[LC-ωPBE] K2LiAg3V2O8 (No. 81), +2% biaxial strain in the (001) plane: theoretical Eg^dir = 8.373 eV
[PET-MAD-S 1.6 (machine-learned potential)] TiW4 intermetallic (No. 87): lowest optical phonon frequency at Γ (imaginary shown as negative) = 137.4 cm⁻¹
[hybrid DFT (HSE06)] cesium rubidium manganese oxide CsRb2MnO4 (No. 121), at 1 GPa: maximum local spin moment = 1.652 Bohr magnetons
[DFT-PBEsol] RuIrNi2Al4 intermetallic (No. 25): volume per atom = 12.6 Å³/atom